Computed values

Formula	Space group	Case	Functional	Remark	Surface energy [J/m²]
cesium tin telluride Cs₃SnTe₃	#15	(11-1)-oriented surface	r²SCAN	-	0.2
TiSi2-type titanium digermanide(111) surface	-	-	PBEsol	-	1.5
Hf₂IrZn intermetallic	#225	(110)-oriented surface	r²SCAN	-	1.4
As4 Be1 Si2 Zn1(100) surface	#82	-	r²SCAN	-	0.9
tungsten molybdenum oxide WMoO₆	#160	(11-23)-oriented surface	r²SCAN	-	0.7
copper magnesium zinc telluride CuMgZnTe₃	#12	(010)-oriented surface	r2SCAN+rVV10	perhaps lowered by a distortion	0.5
Bi3B4Br5	R3	(2-1-13) surface	r2SCAN+rVV10	perhaps lowered by a distortion	0.3
Br1 Cd1 H1 S1(10-12) surface	#186	-	r2SCAN+rVV10	perhaps lowered by a distortion	0.3
Ca2CdO3	C2/m	(10-1) surface	r²SCAN	-	0.8
MgS	P4	(120) surface	r²SCAN	-	0.5
hafnium zirconium iridium antimonide HfZrIr₂Sb₂	#115	(110)-oriented surface	r²SCAN	-	2.0
La₆Rh₅ intermetallic	#38	(001)-oriented surface	r²SCAN	-	0.7
H5 N8 O2 Re3 W2(100) surface	#8	-	r2SCAN+rVV10	may be polar	5.3
MnFe	Pmma	(111) surface	r²SCAN	perhaps lowered by a distortion	1.7
Na1 O4 Sb1 Sr1(100) surface	#14	-	r²SCAN	-	0.9
Al4 C13 S7 Zr16(0001) surface	#156	-	r²SCAN	-	0.0
Li2NbO3	Immm	(001) surface	r²SCAN	-	1.0
AgZn2AlTe4	P-42m	(001) surface	r2SCAN+rVV10	-	0.4
C6 Ge2 Ti3 Zr4(0001) surface	#194	-	r²SCAN	-	1.3
SrNd3Os4Si12	Imm2	(011) surface	r²SCAN	-	1.5
CaMgCu2P2	P-3m1	(0001) surface	r2SCAN+rVV10	-	1.1
cesium ruthenium iridium arsenide CsRuIr₃As₄	#28	(100)-oriented surface	r²SCAN	-	0.2
Ti3CuAu2	P4/nmm	(001) surface	r²SCAN	-	1.4
barium gold germanide Ba₂Au₂Ge	#71	(011)-oriented surface	r²SCAN	-	0.5